Calculated properties

Q: What does PET-OMat-S (machine-learned potential) give for a neutral missing bismuth atom (next to 2 Se and 4 Te) in a sheet of Bi4Sb2SeTe8 (supercell size: 30 atoms, reference: pure elements) (remark: doubtful: the cell, or its vacuum, may be too small for this result)?
A: The defect formation energy is 1.49 eV.

Q: What does r2SCAN+rVV10+SOC give for a neutral missing tellurium atom in PbTe2 (space group Pa-3) (24-atom cell, Pb-rich growth conditions)?
A: The defect formation energy is 0.62 eV.

Task: estimate the DFT-PBEsol result for a neutral missing magnesium atom in CaMgP (space group I4/mmm) (supercell size: 30 atoms, reference: pure elements).
Answer: defect formation energy 0.83 eV

Q: What does vdW-DF give for a neutral W-on-Nb antisite in TaNb2WSe8 (space group Imm2) (24-atom cell, from the pure elements) (remark: doubtful: it includes the strain energy of another functional's geometry)?
A: The defect formation energy is 1.06 eV.

Task: estimate the DFT (r2SCAN) result for a neutral iron-on-magnesium antisite defect in MgFe2 (space group Fd-3m) (24-atom cell, Mg-rich growth conditions).
Answer: defect formation energy 0.06 eV

Task: estimate the DFT-PBEsol result for a neutral missing gold atom (site 6 of 7) in MnAu14Ge (space group Amm2) (supercell size: 32 atoms, reference: pure elements).
Answer: defect formation energy 0.68 eV

Q: What does DFT (r2SCAN) give for a neutral missing tungsten atom (next to 6 Mo and 2 W) in ordered NbW2.5Mo2.5 (space group C2/m) (supercell size: 36 atoms, reference: pure elements)?
A: The defect formation energy is 4.29 eV.

Q: What does hybrid DFT (HSE06) give for a neutral missing silver atom in BaSrPdAg (space group F-43m) (supercell size: 32 atoms, reference: pure elements) (remark: doubtful: it includes the strain energy of another functional's geometry)?
A: The defect formation energy is 0.31 eV.

Q: What does hybrid DFT (HSE06) give for a neutral missing magnesium atom (6-fold site) in ordered MgGa0.5Al1.5O4 (space group R3m) (supercell size: 56 atoms, reference: pure elements) (remark: doubtful: it includes the strain energy of another functional's geometry)?
A: The defect formation energy is 9.72 eV.

Task: estimate the LAK result for neutral interstitial carbon in TaTi3C4 (space group Pm-3m) (supercell size: 32 atoms, reference: pure elements) (remark: doubtful: it includes the strain energy of another functional's geometry).
Answer: defect formation energy 4.70 eV

Task: estimate the DFT-PBEsol result for a neutral missing niobium atom (4-fold site) in BaNb5O8 (space group P4/m) (supercell size: 28 atoms, reference: pure elements).
Answer: defect formation energy 4.00 eV

Task: estimate the DFT (r2SCAN) result for a neutral tin-on-sulfur antisite defect (4-fold site) in CaSn2S4 (space group Ama2) (supercell size: 28 atoms, reference: pure elements).
Answer: defect formation energy 2.53 eV

Q: What does DFT (r2SCAN) give for a neutral B interstitial in Ta5NbC6 (space group P-3m1) (48-atom cell, from the pure elements)?
A: The defect formation energy is 3.60 eV.

Q: What does MACE-MPA-0 (machine-learned potential) give for a neutral missing mercury atom (next to 2 S and 2 Te) in MgHg2STe2 (space group Cm) (supercell size: 36 atoms, reference: pure elements)?
A: The defect formation energy is 1.21 eV.

Q: What does DFT (LDA) give for a neutral tantalum-on-titanium antisite defect in TiTaSi (space group P31m) (supercell size: 27 atoms, reference: pure elements) (remark: doubtful: it includes the strain energy of another functional's geometry)?
A: The defect formation energy is 0.66 eV.

Task: estimate the SCAN+rVV10 result for a neutral Fe-on-Ge antisite in Fe6GeSi (space group P4/mmm) (32-atom cell, from the pure elements) (remark: doubtful: it includes the strain energy of another functional's geometry).
Answer: defect formation energy 1.00 eV

Q: What does hybrid DFT (HSE06) give for a neutral missing indium atom (next to 10 Hf and 2 In) in Hf5In3 (space group Cmmm) (32-atom cell, Hf-rich growth conditions) (remark: doubtful: it includes the strain energy of another functional's geometry)?
A: The defect formation energy is 2.88 eV.

Q: What does DFT (r2SCAN) give for a neutral missing tantalum atom (site 1 of 3) in Ta3W3Mo (space group Cm) (supercell size: 28 atoms, reference: pure elements)?
A: The defect formation energy is 3.75 eV.

Task: estimate the DFT (LDA) result for a neutral calcium-on-gold antisite defect in Ca2PtAu (space group Amm2) (supercell size: 24 atoms, reference: pure elements) (remark: doubtful: it includes the strain energy of another functional's geometry).
Answer: defect formation energy 1.54 eV

Q: What does DFT-PBEsol give for a neutral niobium-on-aluminum antisite defect in TiNbCo5Al (space group P4/mmm) (supercell size: 32 atoms, reference: pure elements)?
A: The defect formation energy is 2.52 eV.

Q: What does hybrid DFT (HSE06) give for a neutral Hg-on-Cu antisite in Cu2HgO4 (space group I41/amd) (28-atom cell, from the pure elements) (remark: doubtful: it includes the strain energy of another functional's geometry)?
A: The defect formation energy is 2.22 eV.

Task: estimate the PET-MAD-S 1.6 (machine-learned potential) result for a neutral platinum-on-rhodium antisite defect (site 1 of 2) in RuRh2Pt (space group I-4m2) (supercell size: 32 atoms, reference: pure elements).
Answer: defect formation energy -0.06 eV

Task: estimate the hybrid DFT (HSE06) result for a neutral magnesium-on-tin antisite defect in MgLaSn (space group P63/mmc) (supercell size: 36 atoms, reference: pure elements) (remark: doubtful: it includes the strain energy of another functional's geometry).
Answer: defect formation energy 1.72 eV

Task: estimate the DFT (r2SCAN) result for a neutral missing aluminum atom (4-fold site) in ordered Ga1.5Al0.5NP (space group P1) (supercell size: 32 atoms, reference: pure elements).
Answer: defect formation energy 2.69 eV

Q: What does HSE06+D3(BJ) give for a neutral interstitial hydrogen atom in HfSnS2Te2 (space group P-3m1) (supercell size: 24 atoms, reference: pure elements) (remark: doubtful: it includes the strain energy of another functional's geometry)?
A: The defect formation energy is 0.52 eV.

Q: What does DFT (r2SCAN) give for a neutral manganese-on-nickel antisite defect (next to 4 Fe, 4 Mn, 2 Ni and 2 Pd) in Mn2Fe4PdNi5 (space group P2/m) (supercell size: 24 atoms, reference: pure elements) (remark: doubtful: it relaxed to a cell whose proportions differ from the given one's by over 8%)?
A: The defect formation energy is 0.69 eV.

Q: What does BEEF-vdW give for a neutral missing rubidium atom in ordered Rb0.5K1.5NaAs (space group P3m1) (supercell size: 32 atoms, reference: pure elements) (remark: doubtful: it includes the strain energy of another functional's geometry)?
A: The defect formation energy is 0.59 eV.

Task: estimate the DFT-PBEsol result for a neutral missing titanium atom in Ti2HgBr4 (space group C2/m) (supercell size: 28 atoms, reference: pure elements).
Answer: defect formation energy 1.39 eV

Task: estimate the MACE-MPA-0 (machine-learned potential) result for a neutral missing thallium atom (site 2 of 2) in Tl2BiAsTe4 (space group P2/m) (supercell size: 32 atoms, reference: pure elements) (remark: doubtful: the cell's symmetry or starting geometry may have kept it from a lower structure).
Answer: defect formation energy 0.61 eV

Q: What does hybrid DFT (HSE06) give for a neutral interstitial carbon atom in V6PtAl (space group Pm-3) (supercell size: 32 atoms, reference: pure elements) (remark: doubtful: it includes the strain energy of another functional's geometry)?
A: The defect formation energy is 0.90 eV.

Q: What does PET-OMAD-S (machine-learned potential) give for a neutral scandium-on-tin antisite defect in Mg2ScSn (space group P4/mmm) (supercell size: 32 atoms, reference: pure elements)?
A: The defect formation energy is 2.27 eV.

Task: estimate the optB86b-vdW result for a neutral selenium-on-bismuth antisite defect in Cu2BiInSe4 (space group I-42m) (supercell size: 32 atoms, reference: pure elements) (remark: doubtful: it includes the strain energy of another functional's geometry).
Answer: defect formation energy 1.40 eV